Crystal  Symmetry  Theory  Result
SnWMoSeS$_{5}$  #8  r2SCAN+D3(BJ)  mean distance from S to its 2 nearest neighbours 2.442 Å; mean distance from Se to its 2 nearest neighbours 2.631 Å
Si2SSe3  C2/m  HSE06+D3  mean distance from S to its 2 nearest neighbours 2.134 Å
Sr$_{2}$Cu$_{3}$S$_{4}$O  #44  r2SCAN  mean distance from S to its 2 nearest neighbours 2.291 Å
In$_{2}$Al$_{2}$SeS$_{3}$  #8  r2SCAN  mean distance from S to its 2 nearest neighbours 2.242 Å; mean distance from Se to its 2 nearest neighbours 2.391 Å